Computed values

r²SCAN run on Mn2TaSe4 (space group P-1) finished: ⟨V_Bader⟩(Mn) = 12.1 Å³, ⟨V_Bader⟩(Ta) = 14.3 Å³, ⟨V_Bader⟩(Se) = 27.5 Å³
r²SCAN run on Cu5O4(PO4)2 (space group P21/c) finished: ⟨V_Bader⟩(Cu) = 8.9 Å³, ⟨V_Bader⟩(P) = 2.8 Å³, ⟨V_Bader⟩(O) = 12.7 Å³
r²SCAN run on CaCuGaMg (space group C2/m) finished: ⟨V_Bader⟩(Ca) = 15.5 Å³, ⟨V_Bader⟩(Mg) = 7.3 Å³, ⟨V_Bader⟩(Cu) = 25.5 Å³, ⟨V_Bader⟩(Ga) = 34.7 Å³
r²SCAN run on BaPd2Sn2 (space group C2/m) finished: ⟨V_Bader⟩(Ba) = 27.1 Å³, ⟨V_Bader⟩(Pd) = 23.2 Å³, ⟨V_Bader⟩(Sn) = 26.6 Å³
r2SCAN+rVV10 run on Sc2SnPo4 (space group C2/m) finished: ⟨V_Bader⟩(Sc) = 12.7 Å³, ⟨V_Bader⟩(Sn) = 27.2 Å³, ⟨V_Bader⟩(Po) = 46.2 Å³
r²SCAN run on BaInO5Ta (space group C2/c) finished: ⟨V_Bader⟩(Ba) = 24.3 Å³, ⟨V_Bader⟩(In) = 15.0 Å³, ⟨V_Bader⟩(Ta) = 9.0 Å³, ⟨V_Bader⟩(O) = 15.4 Å³
r2SCAN+rVV10 run on CsRe3S4Br2 (space group P21/c) finished: ⟨V_Bader⟩(Cs) = 38.2 Å³, ⟨V_Bader⟩(Re) = 13.2 Å³, ⟨V_Bader⟩(S) = 26.9 Å³, ⟨V_Bader⟩(Br) = 37.5 Å³
r²SCAN run on ScYZn4 (space group F-43m) finished: ⟨V_Bader⟩(Y) = 16.4 Å³, ⟨V_Bader⟩(Sc) = 13.1 Å³, ⟨V_Bader⟩(Zn) = 19.2 Å³
r²SCAN run on Sr3Ga11 (space group Immm) finished: ⟨V_Bader⟩(Sr) = 18.7 Å³, ⟨V_Bader⟩(Ga) = 21.9 Å³
r²SCAN run on V8W (space group I4/mmm) finished: ⟨V_Bader⟩(V) = 12.9 Å³, ⟨V_Bader⟩(W) = 20.3 Å³
r²SCAN run on Ga6Ir4Y (space group P-6m2) finished: ⟨V_Bader⟩(Y) = 15.3 Å³, ⟨V_Bader⟩(Ir) = 21.9 Å³, ⟨V_Bader⟩(Ga) = 12.8 Å³
r2SCAN+rVV10 run on C9H16ClCuNO8 (space group P-1) finished: ⟨V_Bader⟩(N) = 10.7 Å³, ⟨V_Bader⟩(H) = 3.8 Å³, ⟨V_Bader⟩(Cu) = 10.4 Å³, ⟨V_Bader⟩(C) = 9.2 Å³, ⟨V_Bader⟩(O) = 16.9 Å³, ⟨V_Bader⟩(Cl) = 36.8 Å³